Calculated properties

CaMn2PdO6 (No. 65); r2SCAN+U; volume per atom: 10.7 Å3/atom
TlInF4 (No. 123); r²SCAN; volume per atom: 19.0 Å3/atom